Computed values

| Formula | Symmetry | Case | Functional | Remark | Surface energy γ [J/m2] |
|---|---|---|---|---|---|
| YPtP | P-6m2 | (11-20) surface, 10.2 Å film | WC | doubtful: it includes the strain energy of another functional's geometry | 1.6 |
| Ca₃Sn | #194 | (0001) slab, 8.3 Å film | PBEsol | - | 0.7 |
| MgCu₂GeSe₄ | #121 | (100) slab, 11.4 Å film | r²SCAN+D3(BJ) | - | 1.0 |
| Sc4Au2AgGa | R-3m | (11-20) surface, 11.9 Å film | PET-OMat-S (machine-learned potential) | - | 1.1 |
| InAl3As2Sb2 | P3m1 | (11-20) surface, 4.2 Å film | HSE06 | - | 0.4 |
| HfVGe | #129 | (100) slab, 11.0 Å film | r²SCAN+SOC | doubtful: it includes the strain energy of another functional's geometry | 2.6 |
| silver(I) selenate | #70 | (001) slab, 6.3 Å film | r2SCAN | - | 0.4 |
| Zr₂PtSi₂ | #127 | (100) slab, 9.5 Å film | HISS+SOC | doubtful: it includes the strain energy of another functional's geometry | 2.1 |
| W₄Rh₅Zn | #123 | (110) slab, 7.8 Å film | HSE06 | doubtful: it includes the strain energy of another functional's geometry | 3.1 |
| Cu₅In | #189 | (101̄0) slab, 7.9 Å film | r2SCAN | - | 1.6 |
| CoNi₄Cu₃ | #156 | (112̄0) slab, 4.9 Å film | SOGGA | doubtful: it includes the strain energy of another functional's geometry | 2.6 |
| bismuth orthoborate | #14 | (100) slab, 12.4 Å film | MS-PBEl | doubtful: it includes the strain energy of another functional's geometry | 0.2 |